Simulation summary

Compound  Symmetry  Method  Result
HoTi2Ga4  I4/mmm  r2SCAN  net moment without 4f moments 0.00 μB per formula unit
Pr6Fe13Cd  I4/mcm  r2SCAN  net moment without 4f moments 30.65 μB per formula unit; magnetisation without 4f moments 0.91 T; spin polarisation at Fermi level percent without 4f moments -40